We ran EAM (force field) on AgPb3 (space group I4/mmm, no. 139) (-1.5% biaxial strain in the (100) plane) and found that its energy relative to the unstrained cell is 0.908 meV/atom and its mean in-plane stress, positive in tension is -0.392 GPa.

When wurtzite magnesium telluride (space group P6_3mc, no. 186) is calculated with TPSS, the calculated smallest direct gap is 2.842 eV. Experiment gives it a band gap of 3.49 eV (β, wurtzite, direct).

When Pb3ZrNb2O9 (space group Cmmm, no. 65) is calculated with r²SCAN, the longest distance from Zr to its first shell of neighbours is 2.097 Å.

When ordered Sn0.25Si0.25Ge0.5 (space group P3m1, no. 156) (+1.2% uniaxial strain along [1-100]) is calculated with GGA-PBE, the mean transverse strain is -0.247 %.

We ran GGA-PBEsol on CdZnSe2 (space group R3m) and found that its density is 5.547 g/cm³, its mean distance to the nearest neighbour is 2.489 Å, its lattice constant a is 4.129 Å, its lattice constant c is 20.42 Å and its mean distance from the Se site to its 4 nearest neighbours is 2.539 Å.

We ran GGA-PBEsol on wurtzite indium monophosphide and found that its elastic Debye temperature is 292.1 K. Experimentally, InP (F-43m) has a Debye temperature of 321 K.

We ran rev-vdW-DF2 on AuPb2Sn2 (space group Ccc2, no. 37) (-1% biaxial strain in the (001) plane) and found that its density of states within about 0.2 eV of the Fermi level is 0.503 states/eV per atom, its energy relative to the unstrained cell is 0.782 meV/atom and its mean in-plane stress, positive in tension is -0.549 GPa.

When FePd4 (space group R-3m, no. 166) is calculated with GGA-PBE, the density is 10.80 g/cm³, the mean distance to the nearest neighbour is 2.681 Å, the lattice constant a is 2.767 Å, the lattice constant c is 33.51 Å and the mean distance from the Pd site to its 12 nearest neighbours is 2.772 Å.